Calculated properties

rev-vdW-DF2 run on Sn2ZnO3 (space group P21/m) finished: directional harmonic mean hole mass ⟨1/mh*⟩⁻¹ = 0.885 m₀
HSE06 hybrid DFT run on CaIn2Sb (space group P4/mmm, tetragonal), under 4.5 GPa finished: electronic density of states near the Fermi level (within about 0.2 eV) = 0.440 states/eV per atom
r2SCAN meta-GGA run on Ga2PSb (space group P3m1, trigonal) finished: lattice parameter a = 4.086 Å, unit cell dimension c = 27.01 Å, crystallographic density Dx = 4.969 g/cm3, mean NN distance = 2.451 Å
PBEsol+D3(BJ) run on Rb3SbF6 (space group R3, rhombohedral), biaxial ε∥ = -1%, (0001) plane finished: calculated band-gap energy = 4.4 eV